When the product complex of the gas-phase ligand exchange Cu(iPr-amd) + BCl3 → CuCl + BCl2N(C(CH3)(NCH(CH3)2))(CH(CH3)2) (singlet; iPr-amd: N,N'-diisopropylacetamidinate) is calculated with r2SCAN-D4//ωB97X-D3(BJ) (remark: not checked against measurements), the relative enthalpy at 298 K (vs. separated reactants) is -288.3 kJ mol⁻¹.
When N2O(ads) → NO(ads) + N(ads) on Me-amd-precovered (2.5 nm⁻²) Ir(111) (1.61 nm² cell, Me-amd: N,N'-dimethylacetamidinate) is calculated with harmonic transition-state theory on r2SCAN+rVV10//rev-vdW-DF2 (remark: the same calculation in rev-vdW-DF2 missed its lab check on clean surfaces' barriers; the barrier may be too high, as the path starts above the reactants' lowest state), the log10 of the forward rate constant in s⁻¹ at 200 °C is 5.8, the log10 of the forward rate constant in s⁻¹ at 300 °C is 7.0, the log10 of the forward rate constant in s⁻¹ at 400 °C is 7.9, the lg(k_rev/s⁻¹) at 300 °C, site-normalised, unit coverages is -3.0 and the log10 of the unblocked reaction probability per gas-surface encounter at 300 °C (no blocking by the layer) is 0.0.
We ran PBEsol ΔSCF on r2SCAN+rVV10 geometries on an S atom (bonded to O and Al of the surface) of adsorbed atomic S on clean α-Al2O3(0001) (0.73 nm⁻² coverage) (remark: not checked against measurements; less sure, as electrons probably drifted into a level that the hole pulls down) and found that its S 2p3/2 chemical shift referenced to the sulfur atom bonded to 2 H in the free H2S molecule is -2.49 eV.
We ran r2SCAN on HSE06 geometries on Al(Ge)–F(O) in quartz-type germanium oxide (charge +1, spin 1/2, about C1 symmetry, nucleus: Al with 3 O at 1.68 to 1.82 Å and 1 F at 1.77 Å, part of the defect, 1.82 Å from the atom with the most spin) (remark: HSE06, which gave the structure, may spread the hole too far; the isotropic part lacks core polarization) and found that its a_iso(²⁷Al) is -31.7 MHz and its ²⁷Al dipolar hyperfine coupling b (A∥ = a_iso + 2b) is 0.64 MHz.
When N(i)–Vac(La) in Al2La in Fd-3m is calculated with RPBE (remark: not checked against measurements), the formation energy relative to the most stable N site in the extreme Al-rich limit, where a native defect has zero formation energy is 0.17 eV, the formation energy relative to the most stable N site in the extreme La-rich limit, where a native defect has zero formation energy is 2.46 eV and the formation energy relative to the most stable N site, at the midpoint of the chemical potential range is 1.32 eV.
When the reaction C2H5* → C2H4* + H* on Si/Ti-terminated C54-TiSi2(131) (axes a < b < c) is calculated with rev-vdW-DF2, the r(C···H) of the scissile bond in the transition structure is 1.75 angstrom, the modulus of the imaginary harmonic frequency of the transition structure on a rigid slab is 451 cm^-1, the net Bader charge on the adsorbate in the activated complex is -0.59 e and the ZPE difference between transition state and initial state is -0.15 eV.
When the intermediate in the aqueous cleavage of the Ge-H bond of GeH2(GeH3)-H (a cluster model of germanium) by OH⁻ with N(CH3)4⁺ (3 further explicit waters, etchant at 1 mol/L, its parts already together, direct path with no adduct; at this point: with the bond broken and a new group on the center) is calculated with B3LYP-D4/C-PCM, the germanium–hydrogen separation along the bond to the leaving group is 3.537 angstrom, the germanium–oxygen distance in the new bond is 1.822 angstrom and the angle between the newly formed bond and the leaving-group bond is 38 deg.
We ran ωB97M-V/C-PCM//B3LYP-D4 on the attack of H3PO4 on Sn(OH)3-OSn(OH)2CH3 (a cluster representing a tin-oxo resist) that breaks the Sn–O bond in water (pathway with the entering group first bound to the metal, at 1 M etchant with 3 more explicit waters) (remark: this method missed its lab check; rough, as its top isn't a saddle; the metal has fewer neighbors than in many solids, so may react far more easily than its film; the metal may hold too few waters; ωB97M-V's barriers on metals are below measured ones; forms with a further bridge, which can be much lower, were left out) and found that its Δ‡G at 25 °C (greatest increase from the reactants or any preceding local minimum) is 51.1 kJ mol⁻¹ and its log₁₀(k_TST/s⁻¹) per bond (25 °C, [etchant] = 1 M) is 3.8.
When Zn(Ti) in N2TaTi in I41/amd (chemically ordered alloy) is calculated with PBEsol on r2SCAN geometries (remark: not checked against measurements), the heat of solution of zinc (references: bulk Zn and bulk Ti) is 3.78 eV.
When a Zn atom (bonded to 4 O; 3.26 Å from the defect) at an O vacancy (charge 0; the missing O was bonded to 2 In and 2 Zn; nearest metals Zn at 2.1 Å, Zn at 2.2 Å, In at 2.3 Å, In at 2.6 Å and Zn at 3.3 Å) in amorphous indium zinc oxide with an atomic In:Zn ratio of 1:2 is calculated with r²SCAN (remark: not checked against measurements; a learned potential made the glass; with the core hole its sign may differ), the initial-state Zn 1s binding energy relative to the average for zinc in the defect-free film is 0.17 eV and the initial-state Zn 1s core-level shift (CLS) from the same atom's binding energy in the pristine structure is 0.09 eV.
We ran BEEF-vdW + harmonic transition-state theory on rescaled rev-vdW-DF2 geometries and vibrations on out-diffusion of hydrogen at the (100) face of molybdenum (H loading 10.1 atoms/nm² (8 per cell), one atom—the most weakly bound—moving from its preferred site 2.15–4.3 Å deep to its preferred site ≤ 2.15 Å deep, rest of the layer on the surface, without tunneling) (remark: not checked against measurements) and found that its decimal logarithm of the rate constant k in reciprocal seconds at 200 °C is 11.1, its decimal logarithm of the rate constant k in reciprocal seconds at 300 °C is 11.5 and its decimal logarithm of the rate constant k in reciprocal seconds at 400 °C is 11.8.
We ran r2SCAN+rVV10 on the reaction Si-O + HBr → Si-Br + H-O of one molecule with one Si-O bond in non-crystalline HfSiO4 (a single Si–O bond of 1.61 Å picked for a low-lying TS, where the attacked Si has 4 O neighbours and the leaving O has 1 Si and 1 Hf, inclined at 109° to the bond, with the molecule nearby before it reacts) (remark: a learned potential made the glass; other bonds change too; the molecule is no longer intact at the start) and found that its net Bader charge of the silicon atom under attack is 3.24 e, its AIM charge on the departing oxygen atom is -1.46 e, its q_Bader(Br of the molecule) is -0.58 e and its atoms-in-molecules (AIM) net charge of the transferred hydrogen is 0.64 e.
When the etch reaction 1/2 Cr2O3(s) + 3 HCOOH(g) → Cr(HCOO)3(g) + 1.5 H2O(g) of periodic bulk crystal of Cr2O3 in R-3c is calculated with r2SCAN+rVV10 (remark: the last uptake includes an O atom's return to its site), the overall reaction energy per atom removed is 0.76 eV.
When an In atom (bonded to 4 O; 3.66 Å from the defect) at an O vacancy with one H 2.5 Å away (charge -1; as H on metal; the missing O was bonded to 1 In and 3 Zn; the metals nearest to the vacant site are Zn at 1.5 Å, Zn at 1.7 Å, In at 2.1 Å, Zn at 2.1 Å and Zn at 3.1 Å) in amorphous indium zinc oxide with an atomic In:Zn ratio of 1:3 is calculated with LAK on r2SCAN geometries (remark: such values missed their lab check, which had only other elements; a learned potential made the glass; it may ionize in a larger cell; metals trap two of the electrons, and in HSE06 such forms are almost never as stable as charge +1; the sign means little, as η is near 1), the ¹¹⁵In C_Q is -157 MHz.
We ran PBEsol (partly with r2SCAN force constants) + T-matrix and Boltzmann transport on Al(Zn) in cubic zinc(II) selenide (q = +1, defect density 1×10²⁰ cm⁻³, RTA at 300 K, without phonon-carrier scattering) (remark: the same calculation in r2SCAN missed its lab check on dopants that give free carriers; the defect's scattering is probably a little low) and found that its frequency below which phonons carry 50% of the heat is 1.2 THz and its phonon mean free path at 50% cumulative thermal conductivity is 200 nm.
When interstitial oxygen in amorphous indium gallium oxide (In:Ga = 1:5) (at a site where it rests at charge 0 as a peroxide ion, with O bonded to Ga at 1.86 Å, Ga at 2.35 Å, and O bonded to Ga at 2.04 Å, Ga at 2.19 Å, In at 2.32 Å) is calculated with r²SCAN (remark: a learned potential made the glass; not checked against measurements, and a related check on crystals missed; the RPA puts such levels lower in energy; one site in one model; includes a lasting rearrangement of the glass), the (0/-2) transition level below the conduction band is 1.16 eV.
We ran ωB97M-V/C-PCM//B3LYP-D4 on the aqueous cleavage of the Si-N bond of Si(NH2)F2-NHSiH3 (a cluster model of silicon nitride) by F⁻ with NH4⁺ (3 further explicit waters, etchant at 1 mol/L, its parts already together, associative path) (remark: this method missed its lab check; the vibrations don't confirm a saddle) and found that its Gibbs free energy of the first transition state (Si-F bond formation) relative to the separated reactants at 25 °C is 37.7 kJ mol⁻¹.
When the reaction H2S(g) → S(surface) + H2(g) on S-adsorbed NiSi(010) (7.1 atoms/nm² on the bare surface, Pnma setting with b shortest) (in-plane supercell area: 1.13 nm2) is calculated with RPBE//r2SCAN+rVV10 (remark: not checked against measurements; a rebuilt layer, which a real surface needn't reach; the starting surface has a lower form), the integral reaction energy at this coverage, averaged from zero coverage is -1.09 eV.
We ran r2SCAN+rVV10 on a top Zr atom (originally bonded to 6 F; already out on the surface, 6.4 Å from its lattice site) carrying 1 CH3 (the surface has 1 F fewer) on fluorinated (-111)-oriented slab of monoclinic ZrO2 with 18.0 × 10¹⁴ fluorine atoms per cm² (1.33 nm² cell of a rebuilt version of the surface) (remark: includes a rearrangement of the surface; the surface has many rebuilt forms, and lower ones may exist; the surface is metastable, as it has a lower form) and found that its Bader net atomic charge (NAC) of Zr is 2.64 e, its sum of the Bader charges of the ligands is -0.38 e, its Δz of the Zr atom (positive outward) is -2.68 angstrom, its minimum Zr-surface bond length is 2.04 angstrom and its number of bonds anchoring the zirconium atom to the surface that remain is 7.
When an In atom (neighbours O at 2.08, 2.08, 2.15, 2.23 and 2.25 Å; nearest metal Ga at 2.91 Å; 2.35 Å from the defect) at an O vacancy (charge +2; the missing O was bonded to 2 In and 1 Zn; nearest metals In at 2.3 Å, In at 2.5 Å, Zn at 2.8 Å, Ga at 2.9 Å and Ga at 3.0 Å) in amorphous In-Ga-Zn oxide (In:Ga:Zn = 2:1:3) is calculated with HSE06 ΔSCF on r2SCAN geometries (remark: not checked against measurements; a learned potential made the glass; without the cell's charged background, about 0.2 eV higher per unit of positive charge), the In 3d XPS binding energy shift vs. the mean over In atoms in the defect-free film is 0.29 eV.
We ran HSE06 on r2SCAN geometries on a Zn atom (bonded to 4 O; 3.75 Å from the defect) at an O vacancy with one H 3.2 Å away (charge -1; as H on metal; the missing O was bonded to 1 In, 1 Ga and 1 Zn; the metals nearest to the vacant site are In at 1.7 Å, In at 2.0 Å, In at 2.3 Å, Zn at 2.3 Å and Zn at 3.7 Å) in non-crystalline In–Ga–Zn oxide with [In]:[Ga]:[Zn] = 5:1:6 (remark: such values missed their lab check; a learned potential made the glass; the structure isn't a minimum in HSE06; metals trap two of the electrons, and in HSE06 such forms are almost never as stable as charge +1) and found that its C_Q (e²qQ/h) of ⁶⁷Zn is -15.5 MHz.
We ran HSE06 + one-dimensional multiphonon theory on Be on Si's site next to Cl on C's site in 4H-SiC in P63mc (on the hexagonal site of C and the quasi-cubic site of Si, net spin 0 μB at charge +1 and 1 μB at charge 0, in a metastable form at charge +1) (remark: depends on the cell's size; from an extrapolated curve; near or past the s-wave limit, so it only shows fast capture; such values missed their lab check badly, and real capture can be far faster) and found that its direct multiphonon electron capture cross-section at 300 K, charge state +1 is 1.5e-13 cm², its direct multiphonon electron capture cross-section at 150 K, charge state +1 is 2.9e-13 cm², its direct multiphonon electron capture cross-section at 450 K, charge state +1 is 1.1e-13 cm², its Cn (300 K, direct multiphonon capture, defect charge q = +1 before capture) is 3e-06 cm³/s and its Ea of the electron capture cross section around 300 K, defect initially in charge state +1 is -0.02 eV.
We ran r²SCAN on S(N)–Vac(B) in c-boron nitride (charge-state-specific ground-state geometry) (remark: not checked against measurements) and found that its relaxation volume ΔV_rel of the -2 charge state, Fermi energy at the valence band edge is 9.2 Å3, its charge-state -2 relaxation volume, Fermi level pinned to the conduction band edge is 8.1 Å3, its ∂E^f/∂ε_biax, (001) plane, tensile ε > 0, q = -2, EF = VBM is -352 meV/%, its minimum ∂E_form/∂ε over orientations, uniaxial tension along [110] with lateral relaxation, charge state -2, Fermi level at Ev is -232 meV/% and its max ∂E_form/∂ε for [110] uniaxial stress, tension positive, maximum taken over orientations, charge state q = -2, εF = VBM is -122 meV/%.
We ran rev-vdW-DF2 on Ta(CH3)3Cl2(a) → Ta(CH2)(CH3)2Cl2(a) + H(a) on Si-terminated TaSi2(10-12) predosed to a coverage of 17.7 Ta atoms/nm² (periodic surface cell of 1.53 square nanometres) (remark: the layer has a lower arrangement that the search missed) and found that its r(C···H) of the scissile bond in the transition structure is 1.60 angstrom, its modulus of the imaginary harmonic frequency of the transition structure on a rigid slab is 892 cm^-1, its net Bader charge on the adsorbate in the activated complex is -1.58 e and its ZPE difference between transition state and initial state is -0.09 eV.
When the gas-phase complex formed between Al(CH3)2Cl and (CH3)3CNH2 before protolysis releases HCl and leaves Al((CH3)3CNH)(CH3)2 (spin-zero state) is calculated with ωB97M-V//ωB97X-D3(BJ) (remark: not checked against measurements), the relative enthalpy at 298 K (vs. separated reactants) is -128.4 kJ mol⁻¹.
We ran PBEsol on rescaled r2SCAN geometries on one S atom captured by the N monovacancy in AlN2Ti in I41/amd (remark: not checked against measurements; the small cell strains the interstitial, raising its energy) and found that its base-10 logarithm of the number of vacancies per host atom needed to bind half of the sulfur atoms at 100 °C is -81.4, its base-10 logarithm of the number of vacancies per host atom needed to bind half of the sulfur atoms at 400 °C is -45.0 and its base-10 logarithm of the number of vacancies per host atom needed to bind half of the sulfur atoms at 800 °C is -28.1.
When a slab model of the antipolar orthorhombic Pbca HfO2 (201) surface (free-standing, 8 cation layers) (top and bottom surfaces each with 3 H2O added per 74 Å², Miller indices of the 10.0 × 5.2 × 5.0 Å cell) is calculated with r2SCAN on r2SCAN+rVV10 geometries (remark: not checked against measurements; sensitive to the arrangement of H), the absolute vacuum-level difference between the two surfaces is 0.37 eV.
When a Ga atom (bonded to 5 O; 3.66 Å from the defect) at an O vacancy holding two H (charge 0; as two H on metals; the missing O was bonded to 3 Ga; nearest metals Ga at 2.1 Å, Ga at 2.3 Å, Ga at 2.9 Å, Zn at 3.0 Å and Ga at 3.2 Å) in non-crystalline In–Ga–Zn oxide with [In]:[Ga]:[Zn] = 1:4:1 is calculated with HSE06 on r2SCAN geometries (remark: such values missed their lab check; a learned potential made the glass; includes a lasting rearrangement of the glass), the ⁷¹Ga quadrupole coupling constant (C_Q) is -11.9 MHz.
We ran r2SCAN+rVV10//rev-vdW-DF2 on W(C6H6)2* → W(C6H6)* + C6H6* on W(110) (remark: the same calculation in rev-vdW-DF2 missed its lab check; the path may rise further; only an estimate, as no saddle converged) and found that its transition-state energy relative to the adsorbed reactant is 0.85 eV and its transition-state energy referenced to the vapour-phase reactant is -1.36 eV.
We ran RPBE on N diffusion along the symmetric tilt grain boundary of hcp Ru with boundary plane (11-22) and tilt axis [1-100] (remark: the same calculation in r2SCAN missed its lab check) and found that its ΔE_sub of N relative to the most stable N state there is 1.35 eV and its interstitial N energy relative to the most stable N site there is 0.00 eV.
When the reaction N-H* + SiCl4 → N-SiCl3* + HCl (first ligand exchange) on β-Si3N4(0001) with 6.0 NH2 and 6.0 NH per nm² (1.50 nm² cell) is calculated with transition-state theory on RPBE//r2SCAN+rVV10 (remark: r2SCAN+rVV10 missed its lab check on barriers; a lower path may exist; this method's largest rise lies between other states), the log10 of the gas-surface reaction rate in s⁻¹ per free site at a reactant gas pressure of 1 Torr and 100 °C is -10.2, the log10 of the gas-surface reaction rate in s⁻¹ per free site at a reactant gas pressure of 1 Torr and 200 °C is -7.8, the log10 of the gas-surface reaction rate in s⁻¹ per free site at a reactant gas pressure of 1 Torr and 300 °C is -6.3 and the log10 of the gas-surface reaction rate in s⁻¹ per free site at a reactant gas pressure of 1 Torr and 400 °C is -5.2.
We ran r2SCAN-D4//ωB97X-D3(BJ) on the gas-phase protolysis HfI4 + (CH3)2NNH2 → Hf(CH3N(CH3)NH)I3 + HI (remark: the same calculation in ωB97M-V missed its lab check on activation energies) and found that its enthalpy of the singlet transition state for step 2 of 2 relative to the separated reactants at 298 K is -19.4 kJ mol⁻¹.